First-principles data

1. H/Ir(100) with 13.6 H atoms nm⁻² adsorbed on the originally clean surface, reaction H(g) → H(surface), 1.18 nm² cell: RPBE//r2SCAN+rVV10 (remark: r2SCAN+rVV10 missed its lab check) mean ΔE_rxn from zero up to this coverage -2.82 eV
2. amorphous SiO2 with 4.1 OH per nm², HfCl4 adsorbed on a full inhibitor layer of butyltrihydroxysilane (bound by Si(nBu)(OH)3 + H* → SiC4H11O2* + H2O; 2.8 per nm²), less one molecule per cell,, 1.45 nm² cell: transition-state theory on r2SCAN+rVV10 (remark: not checked against measurements; one patch of a glass that a learned potential made; the slab has a lower form; with estimated vibrations) Arrhenius activation energy for molecular desorption (250 °C) 1.70 eV, base-10 logarithm of the Arrhenius A factor for non-dissociative desorption in s⁻¹ at 250 °C 18.4, log10(k_des/s⁻¹) for molecular desorption at 150 °C -1.9, log10(k_des/s⁻¹) for molecular desorption at 250 °C 2.0, log10(k_des/s⁻¹) for molecular desorption at 350 °C 4.7
3. an isolated pair of neutral Na and Xe atoms, lowest electronic state found, spin-unrestricted: scalar-relativistic r2SCAN (remark: the basis may hold a barely bound electron too tightly) net number of unpaired electrons at 0.35 Å 1
4. amorphous oxide of In and Ga in the atomic ratio 1:1, In atom (bonded to 5 O; 2.69 Å from the defect) at interstitial H (charge -1; as a hydroxyl; nearest metals Ga at 2.4 Å, Ga at 2.5 Å, In at 2.7 Å, In at 2.7 Å and Ga at 2.7 Å): HSE06 on r2SCAN geometries (remark: such values missed their lab check, which had only other elements; a learned potential made the glass; metals trap two of the electrons, and in HSE06 such forms are almost never as stable as charge +1; includes a lasting rearrangement of the glass) ¹¹⁵In quadrupolar coupling constant C_Q 261 MHz